DFT results

1. amorphous Sn38Zn34Ga28 oxide: r2SCAN+rVV10 (remark: a learned potential made the glass) material density 6.048 g cm⁻³, E 114.846 GPa, mean coordination of the cations 5.089, mean nearest-neighbour bond distance 2.006 Å, formation energy relative to the pure elements -1.775 eV atom⁻¹
2. amorphous Ta₀.₆₇Ba₀.₃₃O₂.₀₀₅: r2SCAN+rVV10 (remark: a learned potential made the glass) material density 6.883 g cm⁻³, E 62.046 GPa, mean coordination of the cations 6.310, mean nearest-neighbour bond distance 2.306 Å, formation energy relative to the pure elements -3.183 eV atom⁻¹
3. amorphous Ag11Te89: r2SCAN+rVV10 (remark: a learned potential made the glass) material density 6.22 g cm⁻³
4. amorphous Ge₁₇S₅₀Sb₃₃: r2SCAN+rVV10 (remark: a learned potential made the glass) material density 4.11 g cm⁻³
5. amorphous In₀.₆₈Zn₀.₃₂O₁.₃₄: r2SCAN+rVV10 (remark: a learned potential made the glass) material density 6.58 g cm⁻³
6. amorphous Ta77Nb23 oxide: r2SCAN+rVV10 (remark: a learned potential made the glass) material density 6.678 g cm⁻³, E 93.671 GPa, mean coordination of the cations 5.607, mean nearest-neighbour bond distance 1.956 Å, formation energy relative to the pure elements -2.986 eV atom⁻¹
7. Co₆₈Ga₂₀Zr₁₂ glass: r2SCAN (remark: a learned potential made the glass) material density 8.34 g cm⁻³
8. amorphous Ta₀.₅N₀.₃Si₀.₂: r2SCAN (remark: a learned potential made the glass) material density 12.0 g cm⁻³
9. amorphous Al₀.₆₁B₀.₃₃Si₀.₀₆OxNy (N/(N+O) = 0.39): r2SCAN+rVV10 (remark: a learned potential made the glass) material density 2.767 g cm⁻³, E 146.811 GPa, mean coordination of the cations 3.882, mean nearest-neighbour bond distance 1.725 Å, formation energy relative to the pure elements -2.219 eV atom⁻¹
10. amorphous Ga30Zn29In21Al20 oxide: r2SCAN+rVV10 (remark: a learned potential made the glass) material density 5.251 g cm⁻³, E 103.966 GPa, mean coordination of the cations 4.648, mean nearest-neighbour bond distance 1.964 Å, formation energy relative to the pure elements -2.086 eV atom⁻¹
11. amorphous As₄₈Se₅₂: a learned potential mass density ρ_m 4.258 g cm⁻³, number density of atoms 33.288 atoms/nm³, mean coordination number ⟨r⟩ 2.490
12. amorphous Si₀.₃₉Al₀.₃₆B₀.₂₅O₁.₆₉₅: r2SCAN+rVV10 (remark: a learned potential made the glass) material density 2.336 g cm⁻³, E 65.376 GPa, mean coordination of the cations 3.848, mean nearest-neighbour bond distance 1.636 Å, formation energy relative to the pure elements -2.909 eV atom⁻¹